Calculated properties

reaction Cu(dmap)2* → Cu(CH3N(CH3)CH2C(CH3)O)(dmap)* + H* on Al-terminated θ-CuAl2(001) precovered with 2.7 C2H5 per nm², 1.83 nm² cell, dmap: 1-dimethylamino-2-propoxide | harmonic transition-state theory on rev-vdW-DF2 (remark: this method missed its lab check on clean surfaces' barriers; the surface itself rearranges; an adsorbed state may be short-lived; may be too fast, as any rise to the separated fragments isn't counted; further bonds break past the saddle) | lg(k_fwd/s⁻¹) at 200 °C: -1.1 | lg(k_fwd/s⁻¹) at 300 °C: 1.5 | lg(k_fwd/s⁻¹) at 400 °C: 3.3
interstitially dissolved S in the subsurface region of TiSi(210) terminated by Si and Ti, axes b < c < a, 1.0 S atoms/nm², most stable site 2.15 to 4.3 Å deep | RPBE on rescaled rev-vdW-DF2 geometries (remark: the same calculation in rev-vdW-DF2 missed its lab check on pure metals; metastable, as a structure with a displaced host atom lies over 1 eV lower) | energy of absorption of sulfur with respect to gaseous H2S minus H2 (negative when exothermic): 2.67 eV | relative energy vs. surface S: 4.24 eV
Ni(CH2CHCH2)2* → Ni(CH2CHCH2)(CH2CCH2)* + H* on the Si-terminated NiSi2(111) surface with 5.2 CH2CHCH2/nm² preadsorbed, 1.15 nm² cell | optB88-vdW//rev-vdW-DF2 (remark: the same calculation in rev-vdW-DF2 missed its lab check on clean surfaces' barriers; the layer has a lower arrangement that the search missed; the surface itself rearranges; the search may have missed a lower arrangement of the layer) | apparent activation energy relative to the gas-phase reactant: 1.92 eV
Ge(100)-(2×1), with one H on each dimer atom, etch step (*Ge)2(*GeH)Ge(OH) + HF(g) → (*Ge)(*GeH)GeF(OH) + *GeH (HF breaking the Ge-Ge back bond), 1.28 nm² cell | RPBE//r2SCAN+rVV10 (remark: not checked against measurements) | reactant adsorption energy (negative if bound): -0.31 eV | reaction energy from separated reactants to product: 0.44 eV
amorphous In-Ga-Zn oxide (In:Ga:Zn = 2:3:1), O atom (bonded to 1 In and 2 Ga; 3.79 Å from the defect) at interstitial H (charge -1; as H on metal; nearest metals Ga at 1.5 Å, Ga at 2.5 Å, Ga at 2.7 Å, In at 2.9 Å and In at 3.2 Å) | r²SCAN (remark: not checked against measurements; a learned potential made the glass; usually not the lowest form at this charge; without the cell's charged background, about 0.2 eV higher per unit of positive charge; with the core hole its sign may differ) | O 1s XPS binding energy shift (initial-state approximation) referenced to the mean of all O sites in the defect-free film: 0.37 eV | O 1s binding energy shift in the initial-state approximation, relative to the same atom without the defect: -0.03 eV
gaseous SiCl3(NEtMe), name: trichloro(ethylmethylamino)silane | binary-encounter-Bethe (BEB) theory on G0W0 levels//ωB97X-D3(BJ) (remark: not checked against measurements) | electron ionization (EI) cross-section peak energy: 72 eV
initially bare rutile GeO2(110), after replacing 3.7 O per nm² by S, 1.07 nm² cell | r2SCAN+rVV10 (remark: a rebuilt layer, which a real surface needn't reach; sensitive to the slab's thickness) | surface-modification-induced change in vacuum level relative to the electrostatic potential at the slab center: -0.18 eV
substitutional Nb on the Ti site 4.2 Å below the Si-terminated C49-TiSi2(021) surface, axes a < c < b | RPBE on rescaled rev-vdW-DF2 geometries (remark: the same calculation in rev-vdW-DF2 missed its lab check on pure metals; the real surface would probably be partly covered by its own adatoms) | formation energy of substitutional Nb on the Ti site (referenced to the elemental solids): 0.16 eV | segregation energy relative to the equivalent site 4.5 Å below the surface (negative if this site is favored): -0.06 eV
TiC (Fm-3m), interstitial Ar, another low site, Ar takes a site of C and pushes that atom out, Ar next to 6 Ti and 12 C, host C displaced off the lattice sites, 0.04 Å from the nearest ideal C site | r²SCAN (remark: not checked against measurements; the lowest interstitial has a host atom off its site, which may take a high barrier to reach) | relative energy E_rel with respect to the site most favoured by r2SCAN (Ar with 6 Ti and 4 C neighbours, host C pushed off its lattice site, no zero-point correction): 0.10 eV
[VF5(H2O)]⁻(aq), octahedral, doublet | ωB97M-V/SMD//B3LYP-D4 with 12 explicit outer waters | total outer-water charge (IAO): -0.02 e
Cu hopping along the coincidence-site interface of Rh(111) with Si-terminated cubic 3C-SiC(111), matched at 4:3 surface cells, rotated by 30°, SiC strained by 0.7% and 0.7% | r²SCAN (remark: this method missed its lab check; an idealized interface) | E_m(Cu_Rh–V_Rh) along [-101]: 1.46 eV | E_m(Cu_Rh–V_Rh) along [1-21]: 1.46 eV
wurtzite aluminium nitride, complex of substitutional hafnium on the aluminum site and substitutional magnesium on the aluminum site, charge 0, atom: Hf with 5 N at 1.98 to 2.92 Å, part of the defect | HSE06 ΔSCF on r2SCAN geometries (remark: such values missed their lab check, which had only other elements; the frozen core may make Hf's shifts 10 to 20% too large) | ΔE_B(Hf 4f) relative to Hf_Al (q = +1): -0.66 eV